Calculated properties

## tetragonal AgBiF₄ (P4/mmm)
r2SCAN0 results
calculated energy gap: 4.95 eV

## orthorhombic Ni₅Al₃(221) (Cmmm), without spin polarization
DFT-r2SCAN results
surface formation energy: 1.95 J/m²

## rhombohedral Ac₆OsO₁₂ (R-3)
DFT-r2SCAN results
volume: 17.6 A^3/atom

## monoclinic Ba₂₄FeSn₇O₄₀ (C2)
r2SCANh results
ΔHf: -2.54 eV atom⁻¹